Simulation summary

According to r²SCAN+rVV10, tetragonal WO3 (001)/hexagonal GaN (11-20) has a work of separation of 0.647 J/m², a shortest distance across of 1.97 Å and an interface dipole of 0.191 eV.
At the r²SCAN+rVV10 level, α-SrBr2 (110)/tetragonal CuInSe2 (101) shows a work of separation of 0.436 J/m², a shortest distance across of 2.68 Å and an interface dipole of -0.0580 eV.
According to r²SCAN+rVV10, Fm-3m SrSe(100) on I4/mcm SrS2(001) has a work of separation of 0.446 J/m², a shortest distance across of 3.14 Å and an interface dipole of -0.242 eV.
According to r²SCAN+rVV10, orthorhombic Gd3NbO7 (100)/zinc-blende ZnTe (110) has a work of separation of 1.00 J/m² and a shortest distance across of 1.94 Å.
At the r²SCAN+rVV10 level, P-4m2 AlInP2(100) [zincblende (110)] on P4mm BaTiO3(110) shows a work of separation of 1.70 J/m², a shortest distance across of 1.82 Å and an interface dipole of 2.26 eV.
At the r²SCAN+rVV10 level, cubic BaF2 (111)/trigonal BaMg2As2 (0001), lattice match 2 shows a work of separation of 0.684 J/m², a shortest distance across of 1.88 Å and an interface dipole of -1.11 eV.
According to r²SCAN+rVV10, trigonal PtSe2 (0001)/cubic Li2Se (111) (remark: this method failed a lab check: work of separation) has a work of separation of 0.305 J/m².
According to r²SCAN+rVV10, hexagonal MoS2 (0001)/tetragonal MgF2 (101) has a work of separation of 0.290 J/m², a shortest distance across of 2.98 Å and an interface dipole of -0.0647 eV.
According to r²SCAN+rVV10, P63/mmc Ti(10-11) on R-3 CaSnO3(01-12) (remark: this method failed a lab check: work of separation) has a work of separation of 3.63 J/m².
According to r²SCAN+rVV10, BL Mg(OH)2 has a work of separation of 0.544 J/m², a shear stiffness of 68.1 GPa/nm and a gap between the layers' outermost nuclei of 0.625 Å.
At the r²SCAN+rVV10 level, cubic LaH2 (111)/cubic SrF2 (111) (remark: this method failed a lab check: work of separation) shows a work of separation of 1.09 J/m².
According to r²SCAN+rVV10, monoclinic Pd5B2 (201)/tetragonal SnO2 (101), lattice match 4 (remark: this method failed a lab check: work of separation) has a work of separation of 2.12 J/m².
At the r²SCAN+rVV10 level, orthorhombic AuSn4 (010)/monoclinic HfO2 (11-1) (remark: this method failed a lab check: work of separation) shows a work of separation of 0.582 J/m².
According to r²SCAN+rVV10, hexagonal BN (0001)/rhombohedral Ca2PI (10-14), lattice match 2 has a work of separation of 0.292 J/m², a shortest distance across of 3.54 Å and an interface dipole of -0.329 eV.
According to r²SCAN+rVV10, tetragonal TiAl (110)/cubic BaSnO3 (100) (remark: this method failed a lab check: work of separation) has a work of separation of 3.09 J/m².
According to r²SCAN+rVV10, Fm-3m NaCl(100) on I4/mmm K2HgO2(001) has a work of separation of 0.358 J/m², a shortest distance across of 2.98 Å and an interface dipole of 2.08 eV.
At the r²SCAN+rVV10 level, P-3m1 PdTe2(0001) on R3m ZrCl2(0001) (remark: this method failed a lab check: work of separation) shows a work of separation of 0.259 J/m².
At the r²SCAN+rVV10 level, tetragonal SrCu2O2 (100)/cubic AlAs (110) shows a work of separation of 1.15 J/m², a shortest distance across of 1.76 Å and an interface dipole of -1.87 eV.
According to r²SCAN+rVV10, fcc Au (111)/trigonal La2O3 (0001) (remark: this method failed a lab check: work of separation) has a work of separation of 0.803 J/m².
At the r²SCAN+rVV10 level, cubic RbF (100)/palmierite-type Ba3P2O8 (0001) shows a work of separation of 0.500 J/m², a shortest distance across of 2.62 Å and an interface dipole of -0.0519 eV.
According to r²SCAN+rVV10, rock-salt KI (100)/cubic BeSe (110) has a work of separation of 0.204 J/m², a shortest distance across of 2.59 Å and an interface dipole of -0.958 eV.
At the r²SCAN+rVV10 level, hexagonal WS2 (0001)/orthorhombic OsAs2 (001) shows a work of separation of 0.738 J/m², a shortest distance across of 2.37 Å and an interface dipole of -0.141 eV.
At the r²SCAN+rVV10 level, tetragonal MoSi2 (001)/perovskite CaSnO3 (001) (remark: this method failed a lab check: work of separation) shows a work of separation of 2.74 J/m².
According to r²SCAN+rVV10, C15 YNi2 (100)/cubic SrO (100) (remark: this method failed a lab check: work of separation) has a work of separation of 1.35 J/m².